First-principles data

r²SCAN with half a core hole predicts that an O atom (neighbours Ga at 1.90 Å (which has 4 O), Ga at 1.90 Å (4 O), Zn at 2.09 Å (4 O), Zn at 2.20 Å (5 O); 2.72 Å from the defect) at an O vacancy (charge +2; the missing O was bonded to 1 Ga and 3 Zn; nearest metals Zn at 2.1 Å, Zn at 2.6 Å, Zn at 2.7 Å, Ga at 2.9 Å and In at 3.5 Å) in amorphous-phase InGaZnO4 (broadening of 1 eV, energy axis shifted so the ZnO peak matches experiment) (remark: such values missed their lab check; a learned potential made the glass) has an O K-edge XANES onset energy at σ = 0.25 Mb of 531.54 eV, an O K-edge XAS centroid (528–548 eV) of 539.23 eV, a X-ray absorption peak energy E_p (O K edge, 1st of 3 peaks) of 535.2 eV, a hν at the 2nd of 3 O K-edge absorption maxima of 538.3 eV and an O K-edge photoabsorption peak location (no. 3 of 3) of 543.3 eV.